{"formula": "ordered In0.75Ga0.25Sb", "sg": "Amm2", "xc": "PBEsol", "V/N [Å^3/atom]": 33}
{"formula": "Sn2H3Br", "sg": "Cmcm", "xc": "LDA", "V/N [Å^3/atom]": 17}